Au4Ga3Sn3 (P3m1, no. 156) | DFT (LDA) | DOS near E_F (about ±0.4 eV) 0.334 states/eV per atom
Ta2Mo3 (R-3m, no. 166), neutral vacant Mo site (VMo) (next to 4 Mo and 4 Ta), 35-atom cell | DFT-r2SCAN | DOS near E_F (about ±0.4 eV) 0.591 states/eV per atom